Calculated properties

compound & space group & system & theory & remark & energy referenced to the calculation started from parallel spins [meV per Fe atom] \\
\hline
monoclinic FeNi₂Se₄ (iron nickel selenide) & C2/m & spins up-up-down & OFR2 & doubtful: it includes the strain energy of another functional's geometry & -2.094 \\
cubic Ta-Fe compound TaFe & Pm3̄m & spins tetrahedral & WC & doubtful & 65.74 \\